HfRhP (space group P31m)
functional: r2SCAN+SOC
density of states within about 0.4 eV of the Fermi level: 0.429 states/eV per atom

SrMg₇Al₅ (space group Cm), neutral Mg(Al) (12-fold site), 26-atom supercell
functional: PBEsol
density of states within about 0.4 eV of the Fermi level: 0.393 states/eV per atom